DFT results

## cyclo[C(O)CH2CH2CHCHCH2CH2CH]* + * → cyclo[C(O)CH2CHCHCHCH2CH2CH]* + H* over Cu(111)
RPBE//rev-vdW-DF2 results
intrinsic activation energy of the surface step, from the adsorbed reactant: 1.50 eV

## gaseous GeHBr3, name: tribromogermane
ωB97M-V//ωB97X-D3(BJ) results
Br 4p character of the orbital vacated on vertical ionization: 100 %
rms radius of the hole orbital for vertical ionization: 2.5 Å

## amorphous oxide with a metal composition of In:Ga:Zn = 3:1:2, O atom (bonded to 2 In, 1 Ga and 1 Zn; 3.89 Å from the defect) at interstitial H (charge -1; as H on metal; nearest metals Zn at 1.6 Å, In at 2.1 Å, Zn at 2.6 Å, Zn at 2.7 Å and Zn at 3.1 Å)
LAK on r2SCAN geometries results
remark: such values missed their lab check; a learned potential made the glass; usually not the lowest form at this charge; the sign means little, as η is near 1
¹⁷O quadrupolar coupling constant C_Q: 2.55 MHz

## isolated neutral O–Re diatomic system, interaction energy as a fraction of the bare internuclear repulsion, lowest state identified
scalar-relativistic r2SCAN results
remark: not checked against measurements; lacks spin-orbit coupling, which matters here
screening function χ at an internuclear separation of 0.8 Å: 0.0134
screening function χ at an internuclear separation of 0.9 Å: 0.00841
screening function χ at an internuclear separation of 1 Å: 0.00512
screening function χ at an internuclear separation of 1.1 Å: 0.00283
screening function χ at an internuclear separation of 1.2 Å: 0.00127
screening function χ at an internuclear separation of 1.3 Å: 0.000221